{"compound": "F_O at the 180° (100) domain wall in tetragonal BaTiO3", "system": "SrTiO3-clamped a and b axes, net charge +1 on the defect, crystal coordinates (0.5, 0.5, 0) in the non-polar parent cell, defect density on the wall 1 per 65 Å²", "method": "r²SCAN+rVV10", "remark": "not checked against measurements; the defect partly reverses its neighbours; uncorrected for its images' field, which can attract the wall", "defect–wall interaction energy, with attraction counted as positive [eV]": 0.031, "unsigned energy difference of the defect between the two domains [eV]": 0.000}